Calculated properties

bare Ru(0001), reaction [C2H5O]* + Hf(NEtMe)4 → NEtMe* + [C2H5O]Hf(NEtMe)3 (Hf(NEtMe)4 = tetrakis(ethylmethylamido)hafnium) at a full inhibitor layer of ethanol (bound by EtOH → C2H5O* + ½ H2; 5.7 per nm²), 1.57 nm² cell by r2SCAN+rVV10 (remark: an unconfirmed saddle) → reacting Hf-O distance at the transition state 2.01 Å, reacting Hf-N distance at the transition state 2.75 Å, reacting N-Ru distance at the transition state 2.90 Å
Si(111), with one H on each top Si atom, after adsorbing 1.7 HCl per nm², reaction HCl(g) → HCl(surface, split or whole), 1.15 nm² cell by r2SCAN+rVV10 (remark: this method missed its lab check on metals; a rebuilt layer, which a real surface needn't reach) → mean reaction energy (from zero up to this coverage) -0.36 eV, mean reaction energy (from 0.9 per nm² up to this coverage) -0.42 eV
InP (space group F-43m) doped with Si to 1.2×10²¹ cm⁻³ (6.25% substitution of P), periodic array of neutral dopants, at the undoped r2SCAN+rVV10 lattice, no spin-orbit coupling by LAK on r2SCAN geometries (remark: not checked against measurements) → Fermi level below the valence band edge (undoped host with as many holes in rigid bands) 0.258 eV, density of states at the Fermi level (undoped host with as many holes in rigid bands) 7.5e+21 per eV per cm³
(111) intrinsic SF in a zincblende Ga0.667In0.333As mixed crystal with randomly distributed alloy atoms, without segregation by HSE06 on r2SCAN geometries (remark: the same calculation in r2SCAN missed its lab check) → fault energy 34.9 mJ/m²